Computed values

[rev-vdW-DF2] SiO2(101) (α-cristobalite, 4.9 single silanols/nm²), band of the antisymmetric Si-C stretch of CH3 bonded to Si (mixed with the rock of CH3 bonded to Si; skeletal bend at Si bonded to two C, N and O; one mode per cell) at the reacting site after the step O-H* + SiMe2(NMe2)2 → O-SiMe2(NMe2)* + HNMe2, lateral cell size 1.6 nm² (remark: not checked against measurements; the product may have lower forms): IR intensity per cell from the dynamic dipole normal to the surface = 4.4 km/mol